First-principles data

| crystal | system | method | remark | result |
|---|---|---|---|---|
| Mo-on-Mo(321) thermal ALD with a Mo(C5H5)(allyl)(CO)2 dose ahead of each N2H4 dose | doses: 10 Pa for 2 s then 100 Pa for 10 s, with 5 s purges | a mean-field microkinetic model on r2SCAN+rVV10//rev-vdW-DF2 (worse than guessing on published processes) | this model missed its lab check; every site acts as a step edge in the model; the precursor already loosens a ligand as it lands; the model has no sink for the precursor's carbon, so any that stays limits growth; saturation is unsure, as dense layers rebuild the surface; no growth of Mo, with solid C favoured; that may be false, as this functional puts deposition too far uphill | net Mo atom uptake per ALD cycle at 100 °C 0.00 atoms/nm²; net Mo atom uptake per ALD cycle at 200 °C 0.00 atoms/nm²; net Mo atom uptake per ALD cycle at 300 °C 0.00 atoms/nm²; net Mo atom uptake per ALD cycle at 400 °C 0.14 atoms/nm² |
| thermal ALD of MoSi2 on Si-terminated tetragonal MoSi2(112) from MoF6, then Si2H6 | doses: 10 Pa for 2 s then 100 Pa for 10 s, with 5 s purges | a mean-field microkinetic model on r2SCAN+rVV10//rev-vdW-DF2 (worse than guessing on published processes) | this model missed its lab check; some by-products' volatility is assumed; saturation is unsure, as dense layers rebuild the surface; no growth of MoSi2, with solid MoF3 favoured; that may be false, as this functional puts deposition too far uphill; not yet steady | net Mo atom uptake per ALD cycle at 100 °C 0.00 atoms/nm²; net Si atom uptake per ALD cycle at 100 °C -0.0057 atoms/nm² |
| thermal ALD, film: Mo3Si, starting surface: Mo3Si(110), Si-terminated, pulse sequence: MoI4, Si2H6 | doses: 10 Pa for 2 s then 100 Pa for 10 s, with 5 s purges | a mean-field microkinetic model on rev-vdW-DF2 (worse than guessing on published processes) | this model missed its lab check; growth from the precursor alone may be false; some by-products' volatility is assumed; by-products leave only because the model's crowding weakens their binding; self-limited growth, off the film's composition | net Mo atom uptake per ALD cycle at 100 °C 6.8 atoms/nm²; net Si atom uptake per ALD cycle at 100 °C 14 atoms/nm² |